Crystal & Symmetry & Case & Method & Result \\
\hline
orthorhombic LuSBr & Pmmn, #59 & - & r²SCAN+D3(BJ) & length of lattice vector a 3.930 Å; b-axis length 5.257 Å; c 8.039 Å \\
fergusonite TaLuO$_{4}$ & C2/c, #15 & $\mathrm{As_{Ta}}$, 1 in 4 & r2SCAN & substitutional energy 5.91 eV \\
orthorhombic NiPt$_{2}$V & F222, #22 & - & r2SCAN & length of lattice vector a 5.268 Å; b-axis length 5.269 Å; c 7.762 Å; D$_{calc}$ 15.41 g/cm3; mean nearest-neighbour (NN) spacing 2.634 Å; V–neighbour distance averaged over the 12 closest atoms 2.671 Å \\
monoclinic TaHf$_{2}$SSe$_{5}$ & Cm, #8 & - & HSE06+D3(BJ) & DOS within ~0.2 eV of E$_{F}$ 0.252 states/eV per atom \\